Calculated properties

## amorphous InGaZnO4, O atom (bonded to 1 In, 1 Ga and 1 Zn; 3.62 Å from the defect) at an O vacancy holding one H (charge -1; as H on metal; the missing O was bonded to 2 In and 1 Ga; nearest metals In at 1.9 Å, In at 2.5 Å, Ga at 3.1 Å, Ga at 3.7 Å and Ga at 3.8 Å)
r2SCAN meta-GGA results
remark: such values missed their lab check; a learned potential made the glass; it may ionize in a larger cell; metals trap two of the electrons, and in HSE06 such forms are almost never as stable as charge +1
quadrupole coupling C_Q of ¹⁷O: 5.75 MHz
field-gradient asymmetry η: 0.68